VTiO4 in Pc, no. 7, (0 1 0) surface, t_film = 9.1 Å by DFT (PBEsol) => surface formation energy 0.7 J/m^2
Ni2GeSi in P21/m, no. 11, (0 1 0) surface, t_film = 3.4 Å by PET-OMat-S (machine-learned potential) => surface formation energy 1.3 J/m^2
silver tantalate in R-3c, no. 167, (11-20) surface, t_film = 5.5 Å by PET-OMat-S (machine-learned potential) => surface formation energy 0.5 J/m^2
titanium monoarsenide in P63/mmc, no. 194, (11-20) surface, t_film = 9.1 Å by DFT (PBE) => surface formation energy 1.4 J/m^2
HgGa in P213, no. 198, (0 0 1) surface, t_film = 5.7 Å by DFT (LDA) (remark: doubtful: it includes the strain energy of another functional's geometry) => surface formation energy 0.3 J/m^2
Pt2Si3 in P63/mmc, no. 194, (11-20) surface, t_film = 5.9 Å by DFT (PBE) => surface formation energy 1.2 J/m^2
cadmium(II) telluride, (1 1 0) surface, t_film = 9.4 Å by LAK (remark: doubtful: it includes the strain energy of another functional's geometry) => surface formation energy 0.3 J/m^2
scheelite-type silver(I) perrhenate, (0 0 1) surface, t_film = 8.7 Å by DFT (PBEsol) (remark: doubtful: it includes the strain energy of another functional's geometry) => surface formation energy 0.3 J/m^2
AgGaTe2 in I-42d, (110) surface, 4.4 Å film by SevenNet-l3i5 (machine-learned potential) => surface formation energy 0.2 J/m^2
rutile vanadium(IV) oxide, (1 0 0) surface, t_film = 9.1 Å by DFT (LDA) => surface formation energy 0.9 J/m^2
YP in Fm-3m, (001) surface, 16.8 Å film by DFT (PBE) (remark: doubtful: it includes the strain energy of another functional's geometry) => surface formation energy 0.7 J/m^2
hcp elemental iron, (0001) surface, t_film = 15.4 Å by DFT (PBEsol) (remark: doubtful) => surface formation energy 3.3 J/m^2; vs experiment: Fe (phase not stated): mean surface energy = 1.95 J/m² (crystal-vapor)
Zn2BeS2Se in P3m1, no. 156, (11-20) surface, t_film = 5.6 Å by DFT (PBEsol) => surface formation energy 0.5 J/m^2
InSc2N3 in I4/mmm, no. 139, (1 1 0) surface, t_film = 4.5 Å by DFT (LDA) (remark: doubtful: it includes the strain energy of another functional's geometry) => surface formation energy 1.3 J/m^2
MgZnO2 in P3m1, (11-20) surface, 8.2 Å film by PET-OMat-S (machine-learned potential) => surface formation energy 1.1 J/m^2
cuprostibite (dicopper antimonide), (0 0 1) surface, t_film = 12.3 Å by DFT (PBE) => surface formation energy 0.4 J/m^2